Q: What does r2SCAN+rVV10 give for trigonal Ge2Ga2Te5 [P-3m1, #164] (-1.2% isotropic strain within the (0001) plane)?
A: The cell parameter a is 4.041 Å, the unit-cell edge length c is 16.83 Å, the volumetric mass density is 6.436 g/cc, the mean nearest-neighbour distance is 2.799 Å, the shortest Te nearest-neighbour distance is 2.699 Å and the longest Te bond length in the first coordination shell is 3.045 Å.

Task: estimate the PBE+D3(BJ) result for monoclinic ordered Al2Se1.5Te1.5 [P2/m, #10] (+1.5% isotropic strain within the (001) plane).
Answer: cell parameter a 6.710 Å, unit-cell edge length b 3.878 Å, unit-cell edge length c 9.447 Å, volumetric mass density 5.022 g/cc, mean nearest-neighbour distance 2.603 Å and shortest Te nearest-neighbour distance 2.658 Å

Task: estimate the DFT-PBEsol result for TiZrO4 [R-3m] (at 6 GPa).
Answer: cell parameter a 3.483 Å, unit-cell edge length c 16.67 Å, volumetric mass density 5.775 g/cc, mean nearest-neighbour distance 2.072 Å, shortest Ti nearest-neighbour distance 2.028 Å and longest Ti bond length in the first coordination shell 2.102 Å
In experiments on TiZrO4 (orthorhombic, Pbcn) at ambient pressure, the density is 5.06 g/cm³.

Task: estimate the DFT-PBEsol result for orthorhombic Hg2CuAuSi2 [F222, #22] (under an applied pressure of 10 GPa).
Answer: cell parameter a 5.172 Å, unit-cell edge length b 8.112 Å, unit-cell edge length c 9.328 Å, volumetric mass density 12.19 g/cc, mean nearest-neighbour distance 2.609 Å and shortest Au nearest-neighbour distance 2.586 Å